Crystal & Space group & Case & Method & Remark & Result \\
\hline
rhombohedral PdAl$_4$Si & R$\bar{3}$m, rhombohedral & Zn$_\text{Al}$ (4-fold site), 1 in 16 & DFT-LDA & doubtful & DOS near E$_F$ (about ±0.4 eV) 0.339 states/eV per atom \\
1T-NbSe2 & P-3m1 & Sc substituting for Nb, 25% Sc & HSEsol & - & DOS near E$_F$ (about ±0.4 eV) 0.315 states/eV per atom \\
4Hc-tantalum diselenide & - & Si$_\text{Se}$ (site 2 of 4), 3.12% Si & MGGAC & doubtful: the cells may differ in a second way, such as a distortion that only some of them made, so their differences needn't come from the stated change & DOS near E$_F$ (about ±0.4 eV) 0.551 states/eV per atom \\
tetragonal Mo$_4$GaTe$_4$S$_4$ & I$\bar{4}$m2, tetragonal & Se$_\text{S}$, 1 in 8 & r²SCAN & - & DOS near E$_F$ (about ±0.4 eV) 0.453 states/eV per atom; degree of spin polarisation around E$_F$ -25.86 %; total magnetic moment per cell 1.986 μ_B; largest local spin magnetic moment μ$_{spin}$ 0.262 μ_B \\
hexagonal tantalum carbide & P6$_3$/mmc, hexagonal & O$_\text{i}^{×}$, 36-atom cell & r²SCAN & - & DOS near E$_F$ (about ±0.4 eV) 0.343 states/eV per atom \\
orthorhombic InPd$_4$Bi$_2$Sb & Imm2, orthorhombic & - & GGA-PBEsol & - & DOS near E$_F$ (about ±0.4 eV) 0.486 states/eV per atom; G$_{VRH}$ 26.41 GPa; Hill Young's modulus E$_H$ 73.39 GPa; highest zone-center phonon frequency of the computed cell 198.7 cm-1; energy of mixing ΔE$_{mix}$ (reference states: InPd$_4$Sb$_3$ and InPd$_4$Bi$_3$, both in space group Imm2) 2.790 meV/atom; ν (Hill average) 0.389 \\
HfZrIr4Zn2 & P4/mmm & Sc substituting for Zr, 1 in 4 & GGA-PBEsol & doubtful & DOS near E$_F$ (about ±0.4 eV) 0.176 states/eV per atom \\
tetragonal CaIn$_6$Ga & P4/mmm, tetragonal & B$_\text{i}^{×}$, 32-atom cell & GGA-PBEsol & - & DOS near E$_F$ (about ±0.4 eV) 0.442 states/eV per atom \\
Nb3Rh & P4/mmm & W substituting for Nb (next to 8 Nb), 1 in 24 & r²SCAN & - & DOS near E$_F$ (about ±0.4 eV) 0.847 states/eV per atom \\
CaZn4Si3 & P4/mmm & neutral Si vacancy (8-fold site), 32-atom cell & DFT-LDA & - & DOS near E$_F$ (about ±0.4 eV) 0.228 states/eV per atom \\
rhombohedral CaY$_2$Al$_9$ & R$\bar{3}$m, rhombohedral & W$_\text{Ca}$, 1 in 4 & BEEF-vdW & - & DOS near E$_F$ (about ±0.4 eV) 0.495 states/eV per atom \\
trigonal Nb$_4$Al$_2$CN & P$\bar{3}$m1, trigonal & Ta$_\text{Nb}$ (next to 3 C), 1 in 16 & r²SCAN & - & DOS near E$_F$ (about ±0.4 eV) 0.327 states/eV per atom \\
hexagonal SrCo$_2$Al$_9$ & P6/mmm, hexagonal & Fe$_\text{Co}$, 1 in 4 & r²SCAN & - & DOS near E$_F$ (about ±0.4 eV) 0.263 states/eV per atom \\
rhombohedral NiAu$_3$As$_8$ & R$\bar{3}$, rhombohedral & Pd$_\text{Au}$, 16.7% Pd & HSE & - & DOS near E$_F$ (about ±0.4 eV) 0.339 states/eV per atom \\
tetragonal Zr$_2$Ti$_4$CrN$_7$ & I4/mmm, tetragonal & vanadium atom occupying a Ti lattice site (site 2 of 2), 12.5% V & r²SCAN & not the ground state & DOS near E$_F$ (about ±0.4 eV) 0.379 states/eV per atom; degree of spin polarisation around E$_F$ 0.35 %; total magnetic moment per cell 6.715 μ_B; largest local spin magnetic moment μ$_{spin}$ 2.558 μ_B \\
CaYSe2 & R-3m & - & AM05 & - & DOS near E$_F$ (about ±0.4 eV) 0.375 states/eV per atom \\
rhombohedral Ta$_2$CrFe$_3$ & R$\bar{3}$m, rhombohedral & - & SOGGA & - & DOS near E$_F$ (about ±0.4 eV) 1.283 states/eV per atom; degree of spin polarisation around E$_F$ -9.88 %; largest local spin magnetic moment μ$_{spin}$ 0.491 μ_B \\
VMo4Ge3 & C2/c & neutral Ge vacancy (next to 2 Ge and 8 Mo), 32-atom cell & BEEF-vdW & - & DOS near E$_F$ (about ±0.4 eV) 0.712 states/eV per atom \\
hexagonal Ni$_6$Ge$_2$Si & P$\bar{6}$2m, hexagonal & Cu$_\text{Ni}$ (13-fold site), 1 in 18 & HSE & doubtful: it relaxed to a cell whose proportions differ from the given one's by over 8% & DOS near E$_F$ (about ±0.4 eV) 0.166 states/eV per atom \\
trigonal TaTi$_2$Sn$_2$Se$_{10}$ & P3m1, trigonal & - & HISS & - & DOS near E$_F$ (about ±0.4 eV) 0.202 states/eV per atom \\
tetragonal TiCuAl$_4$ & I4/mmm, tetragonal & W$_\text{Ti}$, 1 in 4 & rVV10 & - & DOS near E$_F$ (about ±0.4 eV) 0.604 states/eV per atom \\
tetragonal CaCuO$_2$ & P4/mmm, tetragonal & Sn$_\text{Cu}$, 1 in 8 & r²SCAN & - & DOS near E$_F$ (about ±0.4 eV) 0.112 states/eV per atom \\
A15 Nb$_3$Ir & - & - & HSEsol & - & DOS near E$_F$ (about ±0.4 eV) 0.466 states/eV per atom \\
rhombohedral Sc$_8$C$_3$Se$_4$O & R$\bar{3}$m, rhombohedral & Br$_\text{Se}$ (site 1 of 2), 1 in 8 & HISS & - & DOS near E$_F$ (about ±0.4 eV) 0.267 states/eV per atom \\
hexagonal Cu$_3$Sn & P6$_3$/mmc, hexagonal & Re$_\text{Cu}$, 1 in 18 & GGA-PBEsol & - & DOS near E$_F$ (about ±0.4 eV) 0.357 states/eV per atom \\
Y2PdCu3Ga4 & C222 & Zn substituting for Ga (site 3 of 3), 1 in 12 & HSE & - & DOS near E$_F$ (about ±0.4 eV) 0.409 states/eV per atom \\
tetragonal V$_3$Au$_2$ & I4/mmm, tetragonal & Vac$_\text{V}^{×}$ (8-fold site), 25-atom cell & r²SCAN & - & DOS near E$_F$ (about ±0.4 eV) 0.828 states/eV per atom \\
Ba8Pd3Cu & R-3m & Ni substituting for Pd, 1 in 6 & r²SCAN+rVV10 & - & DOS near E$_F$ (about ±0.4 eV) 0.769 states/eV per atom \\
tetragonal Ni$_9$Zn$_2$Sb & P4/mmm, tetragonal & - & r²SCAN+rVV10 & - & DOS near E$_F$ (about ±0.4 eV) 0.753 states/eV per atom; degree of spin polarisation around E$_F$ -47.09 %; largest local spin magnetic moment μ$_{spin}$ 0.549 μ_B \\
tetragonal BaCaSrFeO$_6$ & I$\bar{4}$, tetragonal & - & vdW-DF & - & DOS near E$_F$ (about ±0.4 eV) 0.505 states/eV per atom; degree of spin polarisation around E$_F$ -49.49 %; largest local spin magnetic moment μ$_{spin}$ 2.312 μ_B \\
trigonal Co$_2$AlSi$_2$ & P$\bar{3}$m1, trigonal & Pt$_\text{Co}$, 1 in 12 & r²SCAN+SOC & - & DOS near E$_F$ (about ±0.4 eV) 0.273 states/eV per atom \\
A15 V$_3$Pd & - & As$_\text{V}$, 1 in 24 & HSE12s & - & DOS near E$_F$ (about ±0.4 eV) 0.737 states/eV per atom \\